With r2SCAN+rVV10, we obtain for an O atom (bonded to H and C, and to Hf of the surface; donating an H bond to O) of intact adsorbed iPrOH on hydroxylated monoclinic HfO2(-111) slab carrying 2.3 terminal OH groups, 2.3 bridging OH groups and 2.3 H2O molecules per square nanometer of surface (adsorbate coverage of 0.76 per nm²) a bond length O-H of 0.99 Å, a bond length O-C of 1.45 Å, a bond length O-Hf (to the surface) of 2.31 Å, a hydrogen-bond length from H to its acceptor (donated to O) of 1.75 Å and a height above the adsorbate-free surface's top heavy atom of 0.3 Å.
Calculations on a surface O atom (bonded to H and Si; donating an H bond to N; 0.8 Å below the adsorbate-free surface's top heavy atom) beside reacted aniline (split into C7H9N (with CH3 from the slab, with no bond to the surface) and H (on O)) on (101) face of alpha-cristobalite (SiO2) bearing 4.9 OCH3 groups per square nanometer (adsorbate coverage of 0.61 per nm²) with r2SCAN+rVV10 (remark: other products may be lower) yield a bond length O-H of 1.00 Å, a bond length O-Si of 1.60 Å and a hydrogen-bond length from H to its acceptor (donated to N) of 1.75 Å.
With r2SCAN+rVV10, we obtain for a surface O atom (bonded to H and 2 Zn; donating an H bond to O; 0.1 Å above the adsorbate-free surface's top heavy atom) beside the adsorbed product of the step O-In(NMe2)2* + H2O → O-In(NMe2)(OH)* + HNMe2 (earlier: In(NMe2)3 monomer binds at O-H and loses NMe2 as HNMe2) on hydroxyl-terminated wurtzite ZnO(0001) with bridging OH at a surface density of 5.6 nm⁻² (adsorbate coverage of 0.92 per nm²) (remark: the slab has an unscreened polarization field; the product may have lower forms) a bond length O-H of 0.99 Å, a bond length O-Zn of 2.02 Å and a hydrogen-bond length from H to its acceptor (donated to O) of 1.86 Å.